First-principles data

| Compound | Case | Theory | Remark | (0/−1) thermodynamic transition level below the conduction band edge [eV] | (0/−1) thermodynamic transition level above the valence band edge [eV] |
|---|---|---|---|---|---|
| substitutional N at the O site in amorphous InGaZnO4 | O site originally coordinated by three In (2.06, 2.21, 2.24 Å) and one Zn (2.16 Å) | hybrid DFT (HSE06) | a learned potential made the glass; not checked against measurements, and a related check on crystals missed; a single hole may be bound too weakly; one site in one model; includes a lasting rearrangement of the glass | 1.07 | 1.50 |